Simulation summary

With optB86b-vdW, we obtain for MoHfGe in Pnma, orthorhombic a density of electronic states g(E) within roughly 0.4 eV on either side of the Fermi level of 0.468 states/eV per atom.
Calculations on As substituting for Mo in alpha-MoO3 in Pnma (12.5% As) with r2SCAN+rVV10 yield a total spin moment per cell of 1 μ_B and a maximum local spin moment of 0.736 μ_B.